Computed values

SnZrGe₂O₈ (P4̄2m, #111) / r2SCAN / CBM effective mass 0.27 m_e